We ran r2SCAN+rVV10 on the reaction MoCl5 → MoCl4* + Cl* at a full inhibitor layer of butanethiol (bound by BuSH → C4H9S* + ½ H2; 5.3 per nm²), less one molecule per cell, on W(110) + (2×1)-O(3-fold hollow) at θ = 1/2 (1.70 nm² cell) (remark: an unconfirmed saddle; the reference layer relaxed to a lower form) and found that its atoms-in-molecules (AIM) charge of the reacting W atom at the transition state is 0.52 e, its atoms-in-molecules (AIM) charge of the reacting Mo atom at the transition state is 1.85 e and its atoms-in-molecules (AIM) charge of the reacting Cl atom at the transition state is -0.61 e.